First-principles data

Calculations on Fe5GePt6 (Immm) with DFT-r2SCAN yield an energy of formation of -0.33 eV/atom.

With HSE06 with spin-orbit coupling, we obtain for BiOS (I4/mmm) an excess of the least direct gap over the band gap by HSE06 with spin-orbit coupling of 0.62 eV and a narrowing of HSE06's band gap by spin-orbit coupling of 0.16 eV.

Calculations on GeO8Ru3 (Immm) with DFT-PBEsol yield a bulk modulus of 263 GPa.

Calculations on a (310)-oriented surface of La5RuTe4 (I4/m) with DFT-r2SCAN yield a surface energy of 0.45 J/m2.

Calculations on CuMg2Zr (I4/mmm) with DFT-r2SCAN yield an elongation of the equilibrium shape of 1, a flatness of the equilibrium shape of 1.13, a share of the equilibrium shape on its main form of face of 20 %, a mean surface energy of the equilibrium shape of 1.412 J/m², a formation energy of a 5 nm particle of 0.130 eV per atom and a sphericity of the equilibrium shape of 0.96.

Calculations on a (10-10)-oriented surface of BPt3 (P6322) with DFT-r2SCAN yield a work function of 5.38 eV.

Calculations on LiRh3Sc2 (P-3m1) with DFT-r2SCAN yield a calculated band gap of 0.00 eV.

Calculations on CrGeO4 (I41md) with DFT-HSE06 yield an energy of formation of -1.78 eV/atom.

Experiment gives ZnP2 (P41212) a density of 3.51 g/cm³ (tetragonal). Calculations on ZnP2 (P41212) with DFT-r2SCAN yield a density of 3.59 g/cm³, an energy above competing phases of -122 meV/atom and a cohesive energy of 3.08 eV/atom.

Calculations on F44IrPa3Sr8 (P1) with HSEsol yield an energy of formation of -3.16 eV/atom.

Calculations on an As substitutional on Bi in Bi2MoO6 (Aea2) with the study of a defect in HSE06 (with r²SCAN's lattice and size correction) yield a defect's donor level by HSE06, below the conduction-band bottom of 1.88 eV, a defect's acceptor level by HSE06, above the valence-band top of 3.02 eV and a defect's deepest level by HSE06, from the nearer band edge of 1.51 eV.

With DFT-r2SCAN, we obtain for AsHgLiO4 (I-4) (remark: or more) an electrons' distance to the next band at their edge of 5.00 eV.

With DFT-PBEsol, we obtain for MgN2Ti (R-3m) a volume of 9.7 Å³/atom.

With r²SCANh, we obtain for O13Ti8 (R-3) a volume of 11.4 Å³/atom.

With DFT-r2SCAN, we obtain for OZn2Zr4 (C2/m) a net moment of 0.00 μB/atom.

Calculations on a (001)-oriented surface of BeHg3Te4 (I-42m) (against: water) with r²SCAN+rVV10 (remark: about 0.5 eV more on a face of like energy) yield a semilocal ionisation energy of 4.83 eV and a semilocal electron affinity of 4.24 eV.

With DFT-r2SCAN, we obtain for a (001)-oriented surface of Au3Dy2Ga5 (Cmc21) a surface energy of 1.13 J/m2.

Calculations on ScTi9N9 (P-1) with DFT-PBEsol yield a volume of 9.9 Å³/atom.

With DFT-r2SCAN, we obtain for Ba2S8Zr3 (C2/m) a volume of 27.8 Å³/atom.

With r²SCAN, against HSE06's band edges, we obtain for the Pd interstitial in zincblende CdSe (F-43m) a defect's donor level, below the conduction-band bottom of 0.82 eV and a defect's deepest level, from the nearer band edge of 0.67 eV.

Calculations on AgO6PtTe (C2/c) with a search for hops corrected in HSE06 (with a learned potential, which alone relaxed some or all structures) (remark: here with no correction for the supercell's size) yield a migration barrier for O by vacancies along the easiest path, by HSE06 of 1.79 eV.

With DFT-PBEsol, we obtain for CrNb36Si23 (Pmm2) a density of 7.17 g/cm³, an energy above competing phases of 52 meV/atom and a states at Fermi level of 0.61 per eV per atom.

With G0W0@r²SCAN, we obtain for SrBiO3 (P21/c) a calculated band gap by G0W0 of 1.31 eV.

With DFT-r2SCAN, we obtain for Ca3Cs4H10 (I4/mmm) an energy of formation of -0.49 eV/atom.